First-principles data

Crystal  Symmetry  System  Method  Remark  E_f [eV atom⁻¹]
monoclinic Ga3Al3SbP2As3  #8  -  LDA  -  -0.38
tetragonal Cs2CuAuCl2Br4  #139  -  SCAN+rVV10  doubtful: it includes the strain energy of another functional's geometry  -1.29
In2GaPAs2  Pm  -  PET-OMat-S (machine-learned potential)  -  -0.25
hexagonal Sc2FeCo3  #194  -  GGA-PBEsol  -  -0.35
Lu4Te3S4  C2/m  -  LDA  doubtful: it includes the strain energy of another functional's geometry  -1.68
monoclinic PtNiCu6  #12  -  GGA-PBEsol  -  -0.04
orthorhombic ZrNb2MoS8  #25  -  vdW-DF-C09  doubtful: it includes the strain energy of another functional's geometry  -1.42
triclinic CrGe2F6  #2  two-dimensional (2D) nanosheet, 1L  r2SCAN+rVV10  -  -2.33
tetragonal Y5Sc4In4  #87  -  HSE  doubtful: it includes the strain energy of another functional's geometry  -0.44
InGa2Al2N5  I4mm  -  LDA  doubtful: it includes the strain energy of another functional's geometry  -0.68
tetragonal YZrN2  #123  -  WC  doubtful: it includes the strain energy of another functional's geometry  -2.11
rhombohedral LaRu2NiGa4  #166  -  SevenNet-l3i5 (machine-learned potential)  -  -0.47
Hf3In  P63/mmc  -  TM  -  -0.17
monoclinic Cs4PdPtNi2H12  #12  -  GGA-PBEsol  -  -0.27
monoclinic Mn4FeNi5  #10  -  GGA-PBEsol  -  0.00
SbVO4  Pbcn  -  HSE  -  -1.92
monoclinic ordered TaSe0.75S1.25  #8  -  SevenNet-0 (machine-learned potential)  doubtful: it includes the strain energy of another functional's geometry  -0.94
Zr5NbAu2  P-4m2  -  optB88-vdW  doubtful: it includes the strain energy of another functional's geometry  -0.32
Cs2NH5  Cm  -  GGA-PBEsol  -  -0.31
tetragonal IrRh2Pt  #123  -  LDA  doubtful: it includes the strain energy of another functional's geometry  -0.03
rhombohedral Nb2V3Al  #166  -  GGA-PBEsol  -  -0.12
monoclinic MgTaVO6  #8  -  mBEEF  -  -2.83
tetragonal Ti2MnIn  #123  -  r2SCAN-L  doubtful: it includes the strain energy of another functional's geometry  -0.23
orthorhombic AuInTe2  #49  -  r2SCAN+rVV10  -  -0.26